Calculated properties

DFT-PBEsol gives the (110) V2In surface (I4/mmm) (8.9-Å-thick slab) an E_surf of 2.02 J m⁻².
WC gives the (11-20) ZrCuAl surface (P-6m2) (8.4-Å-thick slab) (remark: doubtful: it includes the strain energy of another functional's geometry) an E_surf of 2.13 J m⁻².
r2SCAN+rVV10 gives the (010) VNiGe surface (P2_1/m) (12.1-Å-thick slab) an E_surf of 2.41 J m⁻².
DFT (r2SCAN) gives the (100) surface of Pd7Au3 (C2/m) (14.0 Å film) an E_surf of 1.58 J m⁻².
hybrid DFT (HSE06) gives the (001) surface of V2RhPd2 (I4/mmm) (9.4 Å film) (remark: doubtful: it includes the strain energy of another functional's geometry) an E_surf of 1.10 J m⁻².
HISS predicts that the (001) Pd3Au8 surface (C2/m) (9.9-Å-thick slab) (remark: doubtful: it includes the strain energy of another functional's geometry) has an E_surf of 1.41 J m⁻².
hybrid DFT (HSE06) gives the (001) surface of LiVSi2O6 (C2/c) (4.9 Å film) (remark: doubtful: it includes the strain energy of another functional's geometry) an E_surf of 1.47 J m⁻².
DFT (r2SCAN) predicts that the (010) V3Mo surface (Cmcm) (16.8-Å-thick slab) has an E_surf of 2.75 J m⁻².
DFT-PBEsol gives the (101) CaY5Ru4 surface (P4/mmm) (10.0-Å-thick slab) an E_surf of 1.70 J m⁻².
DFT (r2SCAN) predicts that the (101) Ti5Mn4Fe surface (P4/mmm) (8.6-Å-thick slab) (remark: doubtful) has an E_surf of 1.96 J m⁻².
r2SCAN+SOC gives the (001) Pt6Cu5Sb surface (Immm) (5.9-Å-thick slab) (remark: doubtful: it includes the strain energy of another functional's geometry) an E_surf of 2.11 J m⁻².
DFT (LDA) gives the (0001) Cu3Sn surface (P6_3/mmc) (4.2-Å-thick slab) (remark: doubtful: it includes the strain energy of another functional's geometry) an E_surf of 1.27 J m⁻².
hybrid DFT (HSE06) predicts that the (110) surface of Y5AgIn4 (P4/mmm) (10.0 Å film) (remark: doubtful: it includes the strain energy of another functional's geometry) has an E_surf of 0.95 J m⁻².
PET-OMAD-S (machine-learned potential) predicts that the (100) surface of YRh3P (I4mm) (3.9 Å film) has an E_surf of 1.75 J m⁻².
DFT (r2SCAN) predicts that the (100) NiAg2Zn5 surface (I4/mmm) (4.0-Å-thick slab) has an E_surf of 1.11 J m⁻².
EAM (force field) gives the (100) PtNi4Cu4 surface (I4/mmm) (15.2-Å-thick slab) an E_surf of 2.05 J m⁻².
HSEsol gives the (101) calcium dichloride surface (P4_2/mnm) (3.5-Å-thick slab) (remark: doubtful: it includes the strain energy of another functional's geometry) an E_surf of 0.35 J m⁻².
DFT-PBEsol predicts that the (100) surface of Sc6AlN7 (C2/m) (9.8 Å film) has an E_surf of 1.95 J m⁻².
DFT (r2SCAN) predicts that the (110) Sc4AsSe4 surface (I4/m) (18.0-Å-thick slab) has an E_surf of 0.95 J m⁻².
DFT-PBEsol gives the (0001) Ca2Pd6Sn surface (P-3m1) (11.9-Å-thick slab) an E_surf of 1.10 J m⁻².
DFT (r2SCAN) gives the (11-20) YScAu2Ga2 surface (P-3m1) (8.8-Å-thick slab) an E_surf of 1.54 J m⁻².
HSE03 gives the (010) TiNb2Mo3 surface (Cmm2) (11.3-Å-thick slab) (remark: doubtful: it includes the strain energy of another functional's geometry) an E_surf of 2.66 J m⁻².
DFT (r2SCAN) predicts that the (100) surface of Ti2Se (C2/m) (13.7 Å film) has an E_surf of 1.01 J m⁻².
HISS gives the (110) RhAg3Zn4 surface (P4/mmm) (4.3-Å-thick slab) (remark: doubtful: it includes the strain energy of another functional's geometry) an E_surf of 1.13 J m⁻².